DFT results

AgZnVO4 in I-4, #82, F atom occupying an O lattice site by r2SCAN with HSE06 band edges → unpaired electron count at charge +1 0.00, unpaired electron count at charge 0 1, unpaired electron count at charge -1 0.00
PbC2O4·2H2O in Pnma, (100) surface, ending in 2 O over PbH2 by r2SCAN+rVV10 → surface relaxation Δz of the outer O atoms (relative to the slab center, outward positive) -0.43 Å
Y3MnGaS7 in P63, #173, (10-10)-oriented surface, top layer a half-occupied layer of Mn, then S by r2SCAN → azimuthally averaged tensile surface stress -0.1 N/m
ordered AlSb0.25As0.75 in P-43m, #215, Sb antisite on the As site, under the most favorable growth conditions for the defect by r2SCAN+rVV10 with HSE06 band edges → E_f(q = +1, E_F = E_VBM) 0.54 eV, E_f(q = 0, E_F = E_VBM) 0.07 eV